First-principles data

PET-OMat-S (machine-learned potential) predicts that the (111) surface plane of Na2PdH6 (space group Fm-3m) (4.2 Å thick film) has a surface energy of 0.15 J/m².
DFT (LDA) predicts that the (100) surface plane of Fe4Pt2Pd3 (space group C2/m) (8.0 Å thick film) (remark: doubtful: it includes the strain energy of another functional's geometry) has a surface energy of 2.49 J/m².